Calculated properties

## ScIn2Al2N5 (Cm)
HSE06 results
theoretical maximum gap around the Fermi energy: 3.160 eV
theoretical energy gap between occupied and unoccupied states: 3.160 eV

## Au2 Hf1 N2 Zr5 (I4/mmm)
r2SCAN results
atomic volume: 17.5 Å^3/atom

## Ag1 Cu1 S4 Si1 Zn1 (I-4)
r2SCAN results
ΔH_mix relative to Cu2ZnSiS4 (I-4) and Ag2ZnSiS4 (I-4): 0.426 meV/atom

## Hg2 U1 (P6/mmm), (11-20) slab, t_film = 5.1 Å
optB86b-vdW+SOC results
remark: doubtful: it includes the strain energy of another functional's geometry
surface energy per unit area: 1.13 J m⁻²

## As2 C2 Hf3 V1 (P3m1), neutral Hf-site vacancy (site 1 of 3), 32-atom supercell
r2SCAN results
average outward displacement of the defect's nearest neighbors: 0.097 angstrom
largest host-atom relaxation distance: 0.214 angstrom

## Ag1 Cu3 Se6 Si2 (P1)
PET-OMat-S (machine-learned potential) results
bulk elastic modulus: 60 GPa

## Si1 Ta1 Te1 (P4/nmm), isolated sheet, layer count 2
MS-PBEl results
electronic DOS in a window of about ±0.2 eV centered on the Fermi energy: 0.419 states/eV per atom

## Pd12In3Sb (P4/mmm), neutral Sb-on-In antisite (site 1 of 2), 32-atom cell
r2SCAN results
electronic DOS in a window of about ±0.4 eV centered on the Fermi energy: 0.521 states/eV per atom

## SrScSn (P4/nmm), (100) surface, 4.8 Å film
LDA results
theoretical band gap Eg: 0.00 eV

## P4 S3 Sc8 Se1 (Fmm2)
r²SCAN+rVV10 results
remark: doubtful: it includes the strain energy of another functional's geometry
enthalpy of formation: -2.00 eV per atom

## Cd3Se2Te (Imm2), (010) surface, 13.2 Å film
PBEsol results
E_vac − E_VBM: 5.38 eV

## Mo1 Ta1 (Pmmm), (001) slab, t_film = 11.4 Å
LDA results
work function Φ: 4.61 eV

## Li1 Na1 Po1 (P4/nmm), Cd incorporated on the Li sublattice, 1 out of 8
r2SCAN results
theoretical maximum gap around the Fermi energy: 1.031 eV
theoretical energy gap between occupied and unoccupied states: 0.000 eV

## Au1 Cu1 Ni2 Pb4 (P2/m)
MACE-MPA-0 (machine-learned potential) results
atomic volume: 21.7 Å^3/atom

## Ag1 Au2 (I41/amd), neutral Au interstitial, 24-atom simulation cell, Au-rich chemical potentials
r²SCAN+SOC results
remark: doubtful: it includes the strain energy of another functional's geometry
defect formation enthalpy ΔHf: 3.78 eV

## Au6Ag5Ge (Immm), neutral Ag vacancy (site 2 of 3), 36-atom cell, from the pure elements
r2SCAN results
defect formation enthalpy ΔHf: 0.45 eV